{"compound": "MoSe8TaW2", "space_group": "P-6m2", "system": "Mo_{W}^{×}, 36-atom supercell, elemental reference states", "method": "HSE06", "remark": "doubtful: it includes the strain energy of another functional's geometry", "defect formation energy [eV]": -0.39}